HSE06 run on monoclinic KTlBeF6 [P2_1/m] finished: computed bandgap = 5.36 eV